We ran r²SCAN on cubic Mn-Al compound MnAl$_{12}$ (space group Im$\bar{3}$) and found that its shear modulus is 65 GPa and its E is 154 GPa. When cubic Ca$_{3}$Tm$_{2}$Ge$_{3}$O$_{12}$ (space group Ia$\bar{3}$d) is calculated with r²SCAN, the shear modulus is 59 GPa and the E is 152 GPa.